1. α-cristobalite SiO₂(101) surface with 4.9 single silanol groups per nm², band of the O-H stretch of weakly hydrogen-bonded OH bonded to Si (the higher in wavenumber of 2 such; 3 modes per cell) at the reacting site before the step O-H* + HfBr4 → O-HfBr3* + HBr, supercell cross-section 1.6 nm²: DFT-PBEsol mean length of the stretching bonds 0.979 Å